Computed values

Calculations on interstitial oxygen close to the interface of m-HfO$_2$(001) with amorphous SiO$_2$ (5.5 Å deep in the amorphous SiO$_2$ measured from interface #1, number of bonds: 1 to O for charge +2 e, 2 to Si for charge -2 e) with HISS (remark: one site in one model; a metastable level in HSE06; includes a wider rearrangement of the stack; the defect moves or rebonds away from this site; its depth differs with its charge; the same calculation in HSE06 missed its lab check) yield a thermodynamic transition level ε(+2/+1) referenced to the valence band maximum of monoclinic HfO$_2$ of 2.99 eV and a thermodynamic transition level ε(0/-1) referenced to the valence band maximum of monoclinic HfO$_2$ of 4.03 eV.